cubic KCaF3 by vdW-DF-cx -> average volume per atom 17.4 A^3/atom
Ba2CdO3 (space group Pnma) by DFT (r2SCAN) -> average volume per atom 18.9 A^3/atom
CoThI6 (space group R3) by r2SCAN+U+rVV10 -> average volume per atom 40.1 A^3/atom
PmAu4Zn2 (space group I4/mmm) by DFT (PBEsol) -> average volume per atom 18.0 A^3/atom